| Compound | Space group | System | Theory | Remark | Result |
|---|---|---|---|---|---|
| SrHfBi4Sb2 | P-4m2 | - | PET-OMat-S (machine-learned potential) | doubtful: the cell and its end members may not have kept one structure | enthalpy of mixing ΔH_mix from the P4/mmm end members SrHfBi6 and SrHfSb6 -8.012 meV per atom |
| AgLaSb2 | P4/nmm | bismuth atom occupying an antimony lattice site (Bi_Sb) (4-fold site), 25% Bi | PBEsol | - | mean density of states in a window of roughly ±0.4 eV centred on EF 0.318 states/eV per atom |
| Ga5InP2As4 | P3m1 | neutral gallium vacancy (V_Ga) (site 3 of 5), 36-atom cell, from the pure elements | PBE | doubtful: it includes the strain energy of another functional's geometry | formation energy 1.2 eV |
| PbCaTe2 | - | slab model of the (11-20) surface, about 9 Å thick ({110} on the underlying cubic axes) | LDA | - | ionization energy 4.8 eV |
| ordered Cd0.5Zn0.5Se(11-20) slab | P3m1 | 8.3 Å film | PBEsol | - | electron affinity 4.1 eV |
| BiSbSeTe2 | R3m | - | PET-OMat-S+D3(BJ) (machine-learned potential) | - | minimum optical phonon frequency ω_min at the Γ point (imaginary modes negative) 46.14 cm⁻¹ |
| W2Mo3 | C2/m | (100) surface, 19.2 Å film | PBEsol | - | mean density of states in a window of roughly ±0.2 eV centred on EF 0.682 states/eV per atom |
| 2H-MoS2 | P63/mmc | neutral native sulfur interstitial (S_i), 24-atom cell, S-rich | rev-vdW-DF2 | - | formation energy 2.6 eV |
| MgZnO2 | R-3m | (11-20) surface, 7.5 Å film | r²SCAN+D3(BJ)-ATM | - | γ_surf 2.3 J m⁻² |
| Zn6S5Se | P3m1 | bromine atom occupying a sulfur lattice site (Br_S) (site 5 of 5), 1 in 20 | r²SCAN | - | length of lattice vector a 3.869 Å; c-axis lattice parameter 18.93 Å; avg. dopant–NN distance (4 neighbors) 2.660 Å; relative change in volume per atom 1.808 % |
| Al3CuNi | P3m1 | cadmium atom occupying an aluminum lattice site (Cd_Al) (next to 6 Al, 2 Cu and 3 Ni), 1 in 18 | PBE | doubtful | mean density of states in a window of roughly ±0.4 eV centred on EF 0.209 states/eV per atom |
| ordered Sn0.5Ge0.5N(010) slab | Ima2 | 11.5 Å film | PBE | - | ionization energy 4.4 eV |